First-principles data

formula, symmetry, method, remark, theoretical VBM–CBM gap [eV]
RbCuAu2S2, "C2/m, monoclinic", HSE06, -, 1.97
KAuZrS3, "P21/m, monoclinic", HSE06, -, 0.50
BiInTe3, "P21/m, monoclinic", HSE06, -, 0.70
Bi2B8O15, "P-1, triclinic", HSE06, -, 5.67
Rb2TaCl6, "I4/mmm, tetragonal", r2SCAN+rVV10, -, 0.39
C4N4Te, "P212121, orthorhombic", HSE06, -, 2.25
Zr3Ti2TaN6, "C2/m, monoclinic", r2SCAN, -, 0.00
Hf2ZrNi2Pd2P4, "Pm, monoclinic", r2SCAN, -, 0.00
Ca2PbMgBr8, "P2/m, monoclinic", HSE06, -, 4.26
In2AlCrS6, "C2/c, monoclinic", HSE06, -, 2.19
C10H18Cl4CuN4, P-1, HSE06, -, 2.70
RaMnO3, "P63/mmc, hexagonal", HSE06, -, 3.95
Au2O(SeO3)2, Pba2, GW (G0W0@r2SCAN), -, 3.09
NiRh2Zn, "P4/mmm, tetragonal", HSE06, -, 0.00
K2SrAcO4, "P2/m, monoclinic", HSE06, -, 0.66
C11H16O2, "P21, monoclinic", HSE06, -, 5.36
ScPd4In3, "I4/mmm, tetragonal", r2SCAN, -, 0.00
Ta2Nb3O12, Pbcn, HSE06, -, 0.00
BaAcSbTe, "R3m, rhombohedral", r2SCAN+rVV10, -, 0.81
CaBe2As2, "P-3m1, trigonal", GW (G0W0@r2SCAN), -, 1.72
LuZn3As3, "P63/mmc, hexagonal", HSE06, -, 0.77
Ag3ZnF7, "Cm, monoclinic", HSE06, -, 1.59
Ca2Rh3CuGe4, "P-4m2, tetragonal", r2SCAN, -, 0.00
M'-TmTaO4, -, HSE06, 4f levels left out, 5.72
LiTl3Pa2Se6, "C2/m, monoclinic", HSE06, -, 1.99
Cs6AuH5, C2/m, r2SCAN+rVV10, -, 2.29
V6RhGe, "Pm-3, cubic", r2SCAN, -, 0.00
orthorhombic EuCoO3, -, HSE06, -, 2.79
Nb2Ni, "I4/mcm, tetragonal", r2SCAN, -, 0.00
Li2SrMnCl6, "R3, rhombohedral", HSE06, -, 5.83
Gd2H2IBr3, P3m1, r2SCAN+rVV10, -, 2.81
CaAg2SnS4, "I-42m, tetragonal", HSE06, -, 2.10